First-principles data

crystal & system & functional & remark & result \\
\hline
Ru(0001), with a quarter layer of O in hcp hollows (2×2) & surface Ru atom (bonded to H and 9 Ru; 1.2 Å below the adsorbate-free surface's top heavy atom; one of 2 alike) beside intact adsorbed SiMe3(NEt2), coverage 0.99 per nm² & r²SCAN+rVV10 & - & d(Ru–H) 2.03 Å; shortest Ru–Ru bond 2.56 Å; length of the longest ruthenium–ruthenium bond 2.71 Å \\
bare RuAl(110) & surface Ru atom (bonded to H, 6 Al and 4 Ru; level with the adsorbate-free surface's top heavy atom) beside reacted HCl (split into Cl (on Al and Ru) and H (on Ru)), coverage 1.00 per nm² & r²SCAN+rVV10 & other products may be lower & d(Ru–H) 1.83 Å; minimum Ru–Al bond length 2.56 Å; longest Ru–Al bond 2.61 Å; shortest Ru–Ru bond 2.98 Å; length of the longest ruthenium–ruthenium bond 3.01 Å \\